Simulation summary

crystal & system & method & remark & thermochemical reaction threshold ΔE(0 K) [eV] \\
\hline
formation of the InF⁺/OH⁻ ion pair in electron collisions with free InF(OH) molecules & - & PBE0-D3(BJ)//ωB97X-D3(BJ) & not checked against measurements & 9.82 \\
gas-phase electron-impact dissociative ionization SiH$_{3}$I + e⁻ → I⁺ + SiH$_{3}$ + 2e⁻ & - & PBE0-D3(BJ)//ωB97X-D3(BJ) & not checked against measurements & 13.47 \\
the gas-phase dissociative electron attachment e⁻ + BaCl2 → BaCl⁻ + Cl & - & ωB97M-V//ωB97X-D3(BJ) & not checked against measurements & 4.07 \\
dissociative ionization of gaseous C$_{3}$F$_{6}$ to C$_{2}$F$_{3}$⁺ + CF$_{3}$ + 2e⁻ by electron impact & parent molecule: hexafluoropropene & PBE0-D3(BJ)//ωB97X-D3(BJ) & a ground state's spin is unsure & 14.34 \\
gas-phase dissociative ionization e⁻ + GaMe(Me-amd) → Ga(Me-amd) + CH3⁺ + 2 e⁻ & Me-amd: N,N'-dimethylacetamidinato & r2SCAN-D4//ωB97X-D3(BJ) & not checked against measurements & 11.46 \\
electron-impact cracking of NbBr$_{3}$ gas to NbBr$_{2}$⁺ + Br + 2e⁻ & - & PBE0-D3(BJ)//ωB97X-D3(BJ) & not checked against measurements & 11.55 \\
the gas-phase dissociative ionization e⁻ + SiOCl → SiCl + O⁺ + 2 e⁻ & - & r2SCAN-D4//ωB97X-D3(BJ) & not checked against measurements & 19.51 \\
formation of the Si(SiCl$_{3}$)Cl$_{2}$⁺/SiCl$_{3}$⁻ ion pair in electron collisions with free Si$_{3}$Cl$_{8}$ molecules & parent molecule: octachlorotrisilane & B2GP-PLYP-D3(BJ)//ωB97X-D3(BJ) & not checked against measurements & 7.89 \\
the gas-phase dissociative ionization e⁻ + Fe(C6H6) → Fe⁺ + C6H6 + 2 e⁻ & - & B2GP-PLYP-D3(BJ)//ωB97X-D3(BJ) & not checked against measurements; a ground state's spin is unsure & 7.98 \\
gas-phase dissociative ionization e⁻ + W(CO)4(SMe2) → W(CO)3(SMe2) + CO⁺ + 2 e⁻ & - & r2SCAN-D4//ωB97X-D3(BJ) & not checked against measurements & 16.01 \\
gas-phase electron-impact dissociative ionization e + ZrOI2 → ZrI2⁺ + O + 2e & - & B2GP-PLYP-D3(BJ)//ωB97X-D3(BJ) & not checked against measurements & 14.67 \\
the gas-phase dissociative electron attachment e⁻ + IrOCl4 → IrOCl3⁻ + Cl & - & CCSD(T)//ωB97X-D3(BJ) & not checked against measurements; some of this molecule's thresholds have a large triples correction; a ground state's spin is unsure & -2.43 \\
loss of Cl⁻ from LaCl$_{2}$I on gas-phase electron attachment to leave neutral LaClI & - & r2SCAN-D4//ωB97X-D3(BJ) & not checked against measurements & 1.68 \\
electron-induced heterolytic cleavage of gas-phase FeO into the Fe cation and the O anion & - & CCSD(T)//ωB97X-D3(BJ) & not checked against measurements; some of this molecule's thresholds have a large triples correction; a ground state's spin is unsure & 10.54 \\
gas-phase dissociative ionization e⁻ + IrCp(CO)(NH3) → Ir(CO)(NH3) + Cp⁺ + 2 e⁻ & - & B2GP-PLYP-D3(BJ)//ωB97X-D3(BJ) & not checked against measurements & 11.32 \\
the gas-phase dissociative ionization e⁻ + NBr2 → NBr⁺ + Br + 2 e⁻ & - & PBE0-D3(BJ)//ωB97X-D3(BJ) & not checked against measurements & 12.23 \\
gas-phase dissociative electron attachment e⁻ + Si(OH)(OEt)2 → Si(OEt)2⁻ + OH & - & B2GP-PLYP-D3(BJ)//ωB97X-D3(BJ) & not checked against measurements & 3.65 \\
the gas-phase ion-pair formation e⁻ + SnMe2(OH)2 → SnMe2(OH)⁺ + OH⁻ + e⁻ & - & B2GP-PLYP-D3(BJ)//ωB97X-D3(BJ) & not checked against measurements & 8.89 \\
the gas-phase dissociative ionization e⁻ + SiH2(NMe3) → SiH2⁺ + NMe3 + 2 e⁻ & - & PBE0-D3(BJ)//ωB97X-D3(BJ) & not checked against measurements & 10.39 \\
loss of neutral SH on electron ionization of gas-phase Nb(SH) to leave Nb⁺ and 2 free electrons & - & PBE0-D3(BJ)//ωB97X-D3(BJ) & not checked against measurements; an atom's spin-orbit lowering may be too small & 10.42 \\
gas-phase dissociative ionization e⁻ + Se(OEt) → Se⁺ + OEt + 2 e⁻ & - & B2GP-PLYP-D3(BJ)//ωB97X-D3(BJ) & not checked against measurements; a structure keeps a stray imaginary mode & 12.01 \\
gas-phase dissociative ionization e⁻ + GeMe2Br → GeMeBr + CH3⁺ + 2 e⁻ & - & r2SCAN-D4//ωB97X-D3(BJ) & not checked against measurements & 11.86 \\
gas-phase electron-impact dissociative ionization ScCl$_{3}$(AsH$_{3}$) + e⁻ → Cl⁺ + ScCl$_{2}$(AsH$_{3}$) + 2e⁻ & - & ωB97M-V//ωB97X-D3(BJ) & not checked against measurements & 18.15 \\
reaction Ru(OH)(g) + e⁻ → Ru⁺(g) + OH⁻(g) + e⁻ & - & ωB97M-V//ωB97X-D3(BJ) & not checked against measurements; an atom's spin-orbit lowering may be too small & 8.63 \\
process e⁻ + MoO$_{2}$(OH)$_{2}$ → MoO$_{2}$(OH) + OH⁻ (dissociative attachment, gas phase) & - & PBE0-D3(BJ)//ωB97X-D3(BJ) & not checked against measurements & 2.96 \\
loss of Cl⁻ from BCl$_{3}$ on gas-phase electron attachment to leave neutral BCl$_{2}$ & - & ωB97M-V//ωB97X-D3(BJ) & not checked against measurements & 1.58 \\
the gas-phase dissociative electron attachment e⁻ + Rh(allyl)3 → Rh(allyl)2 + allyl⁻ & - & r2SCAN-D4//ωB97X-D3(BJ) & not checked against measurements & 1.57 \\
the gas-phase dissociative ionization e⁻ + NiCl(OH) → NiCl⁺ + OH + 2 e⁻ & - & B2GP-PLYP-D3(BJ)//ωB97X-D3(BJ) & not checked against measurements & 12.94 \\
gas-phase dissociative electron attachment e⁻ + GaHEt → GaH⁻ + C2H5 & - & r2SCAN-D4//ωB97X-D3(BJ) & not checked against measurements & 0.99 \\
gas-phase dissociative electron attachment e⁻ + Ti(NH2)(NMe2)2 → Ti(NMe2)2 + NH2⁻ & - & PBE0-D3(BJ)//ωB97X-D3(BJ) & not checked against measurements & 3.44 \\
the gas-phase dissociative electron attachment e⁻ + IO → O + I⁻ & - & ωB97M-V//ωB97X-D3(BJ) & not checked against measurements & -0.77 \\
gas-phase ion-pair formation e⁻ + SbCl2(SMe) → SbCl(SMe)⁺ + Cl⁻ + e⁻ & - & CCSD(T)//ωB97X-D3(BJ) & not checked against measurements & 7.29 \\